Simulation summary

r²SCAN gives Cl-doped Σ3 (111)[1-10] symmetric tilt grain boundary in bcc Mo (X_Mo substitutional at the GB, distance to GB plane 1.3 Å, one X atom per 0.69 nm²) (remark: this method missed its lab check) a segregation energy from a substitutional site in bulk Mo (negative if bound) of -1.58 eV.